Relaxed structures from a DFT study of F on O's site next to a vacancy of Zn in ZnO (P63mc)

They can include metastable forms and reference structures, such as a clean host or a free molecule. Learned potentials proposed many of the starting structures, and made any amorphous part.

A periodic cell (FO69Zn69, charge -1), relaxed in HSE06:
139
Lattice="0 11.2078 -5.2115 8.0885 -8.4059 -5.2115 -8.0885 -8.4059 -5.2115" pbc="T T T"
O -0.006 -9.351 -13.653
O -0.04 -3.718 -13.629
Zn 1.618 -4.675 -13.149
Zn -0.004 -7.474 -13.031
Zn -1.625 -4.676 -13.014
Zn -3.229 -1.873 -13.018
Zn -0.003 -1.867 -13.023
Zn 3.239 -1.873 -13.046
O -1.62 -10.273 -11.051
O -3.237 -7.483 -11.075
O 1.616 -4.671 -11.111
O 3.24 -1.861 -11.062
O 1.622 0.941 -11.052
O 4.86 0.944 -11.064
O -0.015 -13.064 -11.048
O 1.614 -10.275 -11.048
O -0.012 -7.477 -11.048
O 3.237 -7.474 -11.048
O -1.63 -4.683 -11.039
O -3.229 -1.883 -11.041
O 0 -1.866 -11.045
O -4.836 0.919 -11.043
O -1.607 0.935 -11.037
Zn 1.607 -6.524 -10.459
Zn 0.004 -3.752 -10.456
Zn 3.221 -3.742 -10.468
Zn -6.468 1.882 -10.475
Zn 0.013 -14.95 -10.432
Zn -1.636 -12.132 -10.407
Zn 1.625 -12.148 -10.415
Zn -0.006 -9.338 -10.421
Zn -1.641 -6.553 -10.403
Zn -3.249 -3.756 -10.401
Zn -4.846 -0.935 -10.429
Zn -1.621 -0.938 -10.424
Zn 1.621 -0.935 -10.443
Zn 4.855 -0.927 -10.441
Zn -3.241 1.875 -10.429
Zn 0.004 1.875 -10.419
Zn 3.243 1.879 -10.444
Zn 6.486 1.87 -10.42
O 1.618 -6.529 -8.469
O 4.843 -6.532 -8.451
O -4.714 -6.445 -8.492
O 0.002 -3.74 -8.471
O 3.232 -3.738 -8.48
O 1.622 -0.936 -8.47
O 4.847 -0.926 -8.467
O 3.24 1.877 -8.472
O 1.626 4.685 -8.452
O -1.616 -12.135 -8.436
O 1.615 -12.138 -8.439
O -3.215 -9.346 -8.443
O 0.009 -9.342 -8.442
O 3.239 -9.336 -8.444
O -1.591 -6.547 -8.434
O -6.467 -3.72 -8.45
O -3.221 -3.703 -8.432
O 6.458 -3.722 -8.446
O -4.844 -0.934 -8.443
O -1.609 -0.923 -8.446
O -6.476 1.827 -8.433
O -3.23 1.865 -8.44
O 0.01 1.877 -8.433
O 6.467 1.868 -8.449
O -4.822 4.684 -8.436
O -1.609 4.664 -8.45
O 4.854 4.667 -8.449
Zn -1.618 -10.265 -7.807
Zn 1.62 -10.273 -7.819
Zn 4.856 -10.285 -7.83
Zn -4.874 -10.232 -7.822
Zn -3.282 -7.467 -7.82
Zn 0.007 -7.47 -7.82
Zn 3.215 -7.464 -7.833
Zn -4.849 -4.7 -7.812
Zn -1.624 -4.679 -7.834
Zn 1.614 -4.662 -7.831
Zn 4.839 -4.66 -7.823
Zn -3.225 -1.858 -7.813
Zn 0.008 -1.876 -7.84
Zn 3.235 -1.872 -7.836
Zn -6.46 -1.849 -7.817
Zn 6.452 -1.846 -7.815
Zn -4.856 0.937 -7.825
Zn -1.616 0.936 -7.833
Zn 1.641 0.924 -7.845
Zn 4.847 0.939 -7.822
Zn -3.233 3.738 -7.832
Zn 3.236 3.738 -7.822
Zn 0.013 3.758 -7.833
Zn -1.62 6.531 -7.823
Zn 1.626 6.569 -7.828
O 3.237 -7.46 -5.854
O 1.626 -4.656 -5.852
O 0.003 -1.863 -5.875
O 3.249 -1.865 -5.875
O 1.629 0.931 -5.874
O 3.231 3.737 -5.861
O -3.21 -7.473 -5.83
O 0.019 -7.469 -5.836
O 6.457 -7.461 -5.846
O -1.602 -4.662 -5.847
O 4.847 -4.661 -5.848
O -4.846 -4.646 -5.827
O -3.23 -1.856 -5.831
O -1.613 0.935 -5.838
O -3.227 3.732 -5.842
O 0.006 3.744 -5.838
O -1.62 6.532 -5.84
O 1.62 6.539 -5.841
O -0.015 9.323 -5.834
O -6.48 -7.468 -5.565
Zn 0.031 1.86 -5.363
Zn -4.865 -6.548 -5.268
Zn -1.61 -6.529 -5.226
Zn 1.625 -6.517 -5.216
Zn 4.845 -6.52 -5.205
Zn -3.223 -3.736 -5.225
Zn 0.011 -3.714 -5.208
Zn 3.231 -3.706 -5.197
Zn -4.854 -0.935 -5.215
Zn -1.595 -0.944 -5.226
Zn 1.629 -0.921 -5.169
Zn 4.841 -0.927 -5.203
Zn -3.238 1.869 -5.222
Zn 3.227 1.855 -5.156
Zn -1.621 4.67 -5.215
Zn 1.639 4.674 -5.22
Zn 0.001 7.469 -5.214
O 1.615 -1.104 -3.294
F -0.218 2.004 -3.326
O -0.018 -3.76 -3.236
O 3.263 -3.752 -3.23
O -3.231 -3.733 -3.24
O -1.618 -0.937 -3.246
Zn 0.036 -1.853 -2.606
Zn -1.723 0.862 -2.566
Zn 0.01 3.878 -2.558
